formula & case & theory & remark & result \\
\hline
CH$_3$C(CH$_3$)CHC(CH$_3$)CH$_3$_ads on ruthenium (10$\bar{1}$1) & - & RPBE//rev-vdW-DF2 & the same calculation in rev-vdW-DF2 missed its lab check & ΔE$_{form}$ (ref. CH$_4$(g) and H$_2$(g)) 6.83 eV \\
Ti(HF)NF$_3$ on N/Ti-terminated TiN(100) & - & rev-vdW-DF2 & this method missed its lab check; some starts fell apart, so it may be short-lived & formation energy referenced to solid Ti and gas-phase HF, NH$_3$ and H$_2$ -7.35 eV \\
atomic C adsorbed on Al/Sc-terminated Al3Sc(111) precovered with 14.6 N per nm² & 1.16 nm² cell & optB88-vdW//rev-vdW-DF2 & the same calculation in rev-vdW-DF2 missed its lab check on clean surfaces; the surface itself rearranges; the layer rearranges into a higher form than its reference, and a lower one may exist; the layer has a lower arrangement that the search missed; may include a further rebuilding of the surface & ΔE$_{form}$ (ref. CH$_4$(g) and H$_2$(g)) 0.48 eV \\
surface-bound SiClN(CH$_3$)$_2$ on silicon-terminated CoSi$_2$(111) & - & r2SCAN+rVV10//rev-vdW-DF2 & the same calculation in rev-vdW-DF2 missed its lab check & formation energy w.r.t. CH$_4$(g), NH$_3$(g), SiH$_4$(g), HCl(g) and H$_2$(g) -0.62 eV \\
substitutional Cl on the O site in amorphous In-Zn-O (In:Zn = 1:2) & Fermi level at the conduction band edge, reference states ½Cl$_2$ and ½O$_2$, oxygen site with original nearest neighbors Zn (1.88 Å) and In (2.03, 2.05 Å) & DD-PBE0 & a learned potential made the glass; not checked against measurements; one site in one model; includes a lasting rearrangement of the glass & formation energy of the defect in the +1 charge state 1.82 eV \\
O interstitial defect in amorphous Ga$_2$O$_3$ & site relaxing to a peroxide at q = 0, d(O–Ga) = 1.88, 2.15 Å on the first O and 1.98, 2.08 Å on the second, E$_F$ = E$_{CBM}$, μ_O = ½E(O$_2$) & HISS & a learned potential made the glass; not checked against measurements, and a related check on crystals missed; one site in one model & formation energy of the defect in the 0 charge state 0.90 eV; formation energy of the defect in the -2 charge state -3.72 eV \\
interstitial O in amorphous In-Ga oxide (In:Ga = 1:2) & at a site where it rests at charge 0 as a peroxide ion, with O bonded to Ga at 1.83 Å, In at 2.26 Å, and O bonded to In at 2.14 Å, In at 2.45 Å, Fermi level at the conduction band minimum, against ½O2 & r²SCAN & a learned potential made the glass; not checked against measurements, and a related check on crystals missed; one site in one model & formation energy of the defect in the 0 charge state 0.88 eV \\
BC adsorbed on Rh(211) & - & r2SCAN+rVV10//rev-vdW-DF2 & the same calculation in rev-vdW-DF2 missed its lab check; the slab's lower magnetic state isn't used & E$_{form}$ (ref. BH$_3$(g), CH$_4$(g), H$_2$(g)) -0.51 eV \\